{"formula": "CuNi3", "sg": "Pm-3m", "xc": "EAM (force field)", "energy of mixing from Ni and Cu in the Fm-3m structure [meV/atom]": 21.25}